Simulation summary

Hg2Zn3S4Se [R3m] | PBEsol | formation energy from the elements -0.50 eV/atom
AlB5N3P3 [C2] | PET-OMat-S+D3(BJ) (machine-learned potential) | formation energy from the elements -0.34 eV/atom
Mg4As2Se [P-6m2] | PBEsol+SOC | formation energy from the elements -0.58 eV/atom
Mg2Zn2S3Se [Pm] | r2SCAN+D3(BJ) (remark: doubtful: it includes the strain energy of another functional's geometry) | formation energy from the elements -1.27 eV/atom